Simulation summary

| formula | symmetry | case | functional | strain normal to the (0001) plane [%] |
|---|---|---|---|---|
| Al2PAs | P3m1 | (0001)-plane biaxial strain: +2.4% | DFT (PBEsol) | -1.166 |